Calculations on M'-TaGdO4 with r²SCAN, with HSE06's ε∞ yield a highest phonon frequency at Γ with the non-analytical term correction of 826 1/cm.